First-principles data

LuScSe2O6F2 (Pm) by SevenNet-0 (machine-learned potential) -> ΔH<sub>f</sub> -2.39 eV per atom